DFT results

- RbLi2InBr5Cl (P1, #1), at 4 GPa: mTASK calculated band gap 4.67 eV